{"formula": "uncovered (110) face of tungsten", "case": "surface W atom (bonded to 2 H and 10 W, and to S of the adsorbate; 0.1 Å above the adsorbate-free surface's top heavy atom) beside reacted H2S (split into S (on W) and 2 × H (on W)), surface concentration Γ = 0.88 nm⁻²", "xc": "r²SCAN+rVV10", "remark": "other products may be lower", "tungsten–hydrogen bond length [angstrom]": 2.02, "min. W-W bond distance [angstrom]": 2.75, "largest bonded W–W distance [angstrom]": 3.19, "W–S bond length to the adsorbate [angstrom]": 2.61}